## HfO2 in the antipolar Pbca structure, dual-substituted on the cation sublattice with 6.25% Sc and 3.12% Mo, cell and ions relaxed to zero stress, single Hf29Sc2MoO64 SQS cell
r²SCAN+rVV10 results
O effective coordination number: 3.4
mean bond length around O: 2.122 Å

## Sc-V co-doped Pbcn HfO2 (3.12 cat.% Sc, 3.12 cat.% V), cell and ions relaxed to zero stress, single Hf30ScVO64 SQS cell
r²SCAN+rVV10 results
O effective coordination number: 2.9
mean bond length around O: 2.065 Å

## antipolar Pbca phase of HfO2 with 12.5% of the cations replaced by La, another 6.25% by Si and 3.12% of the O atoms removed for charge compensation, cell and ions relaxed to zero stress, single Hf26La4Si2O62 SQS cell
r²SCAN+rVV10 results
O effective coordination number: 2.9
mean bond length around O: 2.081 Å

## monoclinic P21/c HfO2 co-doped with Y (6.25%) and V (6.25%) on the cation sublattice, cell and ions relaxed to zero stress, single Hf28Y2V2O64 SQS cell
r²SCAN+rVV10 results
O effective coordination number: 3.2
mean bond length around O: 2.095 Å

## non-polar orthorhombic (Pbcn) HfO2 with Al on 6.25% of the cation sites and W on 3.12% of the cation sites, stress-free, one quasi-random Hf29Al2WO64 cell
r²SCAN+rVV10 results
O effective coordination number: 2.9
mean bond length around O: 2.058 Å

## layered hexagonal ZnO co-doped with 4.17 cat% Na and 4.17 cat% Al, held flat, cell and ions relaxed to zero stress, single Zn44Na2Al2O48 SQS cell
r²SCAN+rVV10 results
O effective coordination number: 4.4
mean bond length around O: 2.017 Å

## layered hexagonal (held flat) ZnO with Li on 16.7% of the cation sites and Sc on 16.7% of the cation sites, stress-free, one quasi-random Zn32Li8Sc8O48 cell
r²SCAN+rVV10 results
O effective coordination number: 4.5
mean bond length around O: 2.034 Å

## non-polar orthorhombic (Pbcn) HfO2 with Al on 6.25% of the cation sites and Mo on 3.12% of the cation sites, stress-free, one quasi-random Hf29Al2MoO64 cell
r²SCAN+rVV10 results
O effective coordination number: 2.8
mean bond length around O: 2.057 Å